{"formula": "Li8Se3SO16", "sg": "P1", "xc": "DFT-PBE", "remark": "doubtful: it includes the strain energy of another functional's geometry", "mixing enthalpy with respect to P21/c Li2SO4 and P21/c Li2SeO4 [meV atom⁻¹]": 2.083}
{"formula": "Li8SeS3O16", "sg": "P1", "xc": "DFT-PBE", "remark": "doubtful: it includes the strain energy of another functional's geometry", "mixing enthalpy with respect to P21/c Li2SO4 and P21/c Li2SeO4 [meV atom⁻¹]": 2.049}